Simulation summary

r²SCAN gives MgRh2In (space group P4/mmm) a (ρλ)_max (worst transport axis) of 12.6 ×10⁻¹⁶ Ω m².
r²SCAN predicts that Ga5PtNp (space group P4/mmm) has a (ρλ)_max (worst transport axis) of 31.7 ×10⁻¹⁶ Ω m².
r²SCAN predicts that PtPdSr2 (space group P4/mmm) has a (ρλ)_max (worst transport axis) of 39.9 ×10⁻¹⁶ Ω m².
r²SCAN gives Ag3Ca4 (space group R-3m) a (ρλ)_max (worst transport axis) of 18.8 ×10⁻¹⁶ Ω m².
r²SCAN gives Ga6Fe6Mn (space group Immm) a (ρλ)_max (worst transport axis) of 25.2 ×10⁻¹⁶ Ω m² and a charge-current spin polarization Pj of 78 %.
r²SCAN+U predicts that Cr3Zn3O8 (space group R-3m) has a (ρλ)_max (worst transport axis) of 79.2 ×10⁻¹⁶ Ω m² and a charge-current spin polarization Pj of 100 %.
r²SCAN predicts that SnGaInY (space group Pmmm) has a (ρλ)_max (worst transport axis) of 15.9 ×10⁻¹⁶ Ω m².
r²SCAN predicts that MnNi2Si (space group P4/mmm) has a (ρλ)_max (worst transport axis) of 32.2 ×10⁻¹⁶ Ω m².
r²SCAN gives AuPtPdLa2 (space group P21/m) a (ρλ)_max (worst transport axis) of 30.7 ×10⁻¹⁶ Ω m².
r²SCAN predicts that Ga3In3AuGe2 (space group P-62m) has a (ρλ)_max (worst transport axis) of 14.0 ×10⁻¹⁶ Ω m².
r²SCAN predicts that Rh9La2Sr (space group R-3m) has a (ρλ)_max (worst transport axis) of 16.4 ×10⁻¹⁶ Ω m².
r²SCAN gives PdIrLa3 (space group P-1) a (ρλ)_max (worst transport axis) of 32.1 ×10⁻¹⁶ Ω m².
r²SCAN predicts that V2ScBaO8 (space group P-3m1) has a (ρλ)_max (worst transport axis) of 93.8 ×10⁻¹⁶ Ω m² and a charge-current spin polarization Pj of -100 %.
r²SCAN gives Ti3Hf2MgN6 (space group C2/m) a (ρλ)_max (worst transport axis) of 21.3 ×10⁻¹⁶ Ω m².
r²SCAN predicts that PdBa2 (space group Pnnm) has a (ρλ)_max (worst transport axis) of 72.1 ×10⁻¹⁶ Ω m².
r²SCAN gives AlGaIrCa (space group C2/m) a (ρλ)_max (worst transport axis) of 40.6 ×10⁻¹⁶ Ω m².
r²SCAN+rVV10 predicts that GaNiSr2 (space group R3m) has a (ρλ)_max (worst transport axis) of 25.4 ×10⁻¹⁶ Ω m².
r²SCAN predicts that Ir3NiSr2Sb4 (space group P-4m2) has a (ρλ)_max (worst transport axis) of 50.4 ×10⁻¹⁶ Ω m².
r²SCAN gives Zn5Ir6Zr (space group Cmmm) a (ρλ)_max (worst transport axis) of 12.5 ×10⁻¹⁶ Ω m².
r²SCAN predicts that Hf4Se (space group I-42d) has a (ρλ)_max (worst transport axis) of 84.3 ×10⁻¹⁶ Ω m².
r²SCAN predicts that IrRh2Zr3 (space group Cmmm) has a (ρλ)_max (worst transport axis) of 9.35 ×10⁻¹⁶ Ω m².
r²SCAN gives Au3CaSi (space group P4/nmm) a (ρλ)_max (worst transport axis) of 16.5 ×10⁻¹⁶ Ω m².
r²SCAN gives Sc6Rh5Au (space group Cmmm) a (ρλ)_max (worst transport axis) of 13.9 ×10⁻¹⁶ Ω m².
r²SCAN gives CuPdMgSr (space group R3m) a (ρλ)_max (worst transport axis) of 21.6 ×10⁻¹⁶ Ω m².